First-principles data

r²SCAN+rVV10 gives a 3-atom Al cluster on bare rutile TiO2(110) (unreacted with the surface) (remark: this method missed its lab check; an atom lies within the surface; the lowest form lies wholly beneath the top layer; the two forms lie at unlike depths, so it's no preference of shape; depends on the slab's thickness) a heaped or upright form energy, taken relative to the flat-lying form of 2.87 eV. HSE06+D3(BJ)//r²SCAN+rVV10 gives Au_6/ML-MoSe2 (ML = monolayer) (unreacted adsorbed state) (remark: the same calculation in r2SCAN+rVV10 missed its lab check; the flat form isn't level) a heaped or upright form energy, taken relative to the flat-lying form of 0.36 eV. r²SCAN+rVV10 gives a cluster of 3 Mg atoms on the bare RuO2(110) surface (unreacted adsorbed state) (remark: this method missed its lab check; rests on an intact structure that is metastable against reacting with the surface; the slab's magnetism may be an artefact) a heaped or upright form energy, taken relative to the flat-lying form of 2.34 eV. r²SCAN+rVV10 gives Re ad-cluster of 6 atoms on Cu(111) (unreacted adsorbed state) (remark: this method missed its lab check; a larger cell may hold a lower, longer shape) a heaped or upright form energy, taken relative to the flat-lying form of 0.12 eV. r²SCAN+rVV10 predicts that Pt3 on θ-TaN(0001) terminated by a full NH layer in place of the next N (unreacted adsorbed state) (remark: this method missed its lab check; rests on an intact structure that is metastable against reacting with the surface; the program warned about an electronic state; the slab's magnetism may be an artefact; an idealized termination) has a heaped or upright form energy, taken relative to the flat-lying form of -1.34 eV. GGA-PBEsol predicts that a 6-atom In cluster on hydroxylated monoclinic HfO2(-111), with 2.3 terminal OH and 2.3 bridging OH per nm² (unreacted with the surface) (remark: the same calculation in r2SCAN+rVV10 missed its lab check; the flat form isn't level) has a heaped or upright form energy, taken relative to the flat-lying form of -0.45 eV. HSE06+D3(BJ)//r²SCAN+rVV10 gives Re_6 on monolayer h-BN (unreacted adsorbed state) (remark: the same calculation in r2SCAN+rVV10 missed its lab check; the flat form isn't level) a heaped or upright form energy, taken relative to the flat-lying form of -3.62 eV. GGA-PBEsol gives Au_2/ML-MoTe2 (ML = monolayer) (unreacted adsorbed state) (remark: the same calculation in r2SCAN+rVV10 missed its lab check) a heaped or upright form energy, taken relative to the flat-lying form of 0.03 eV.